Computed values

## vacant O site near the boundary between non-crystalline SiO$_{2}$ and non-crystalline InGaZnO$_{4}$ (model 2), 0.5 Å into the amorphous InGaZnO4 from interface 2, at a site bonded to 2 In + 1 Si
HSE results
remark: one site in one model; one charge is only metastable; the defect moves or rebonds away from this site; not converged with the cell's size; a lower structure may be missing; this method missed its lab check
ε(+2/+1) − E$_{VBM}$, a-InGaZnO$_{4}$: 4.51 eV
(+2/+1) charge transition level below the CBM of amorphous InGaZnO$_{4}$: -1.89 eV
ε(+2/+1) − E$_{VBM}$, a-SiO$_{2}$: 5.24 eV
(+2/+1) charge transition level below the CBM of amorphous SiO$_{2}$: 2.23 eV